DFT results

- interstitial Al inside the layer in free-standing monolayer 2H-WS2: hybrid DFT (HSE06) (remark: the same atoms are lower as another defect; not checked against measurements) binding energy of the free neutral atom to the sheet (positive if bound) -1.95 eV